We ran r2SCAN+rVV10 on Sc2TiTe4 (space group C2/m) and found that its magnitude of CQ(Ti) is 25.6 MHz and its maximum titanium nuclear quadrupole resonance (NQR) frequency is 5.48 MHz.

When Pd6Ga2Al (space group P42/mnm, tetragonal) is calculated with r2SCAN meta-GGA, the magnitude of CQ(Al) is 3.97 MHz and the maximum aluminum nuclear quadrupole resonance (NQR) frequency is 1.19 MHz.

When Fr4K2BiSb (space group P-6m2, hexagonal) is calculated with r2SCAN+rVV10, the magnitude of CQ(Sb) is 29.9 MHz and the maximum antimony nuclear quadrupole resonance (NQR) frequency is 8.96 MHz.

When C20H20Br2CuN4O4 (space group P-1, triclinic) is calculated with r2SCAN+rVV10, the magnitude of CQ(Br) is 192 MHz and the maximum bromine nuclear quadrupole resonance (NQR) frequency is 97.5 MHz.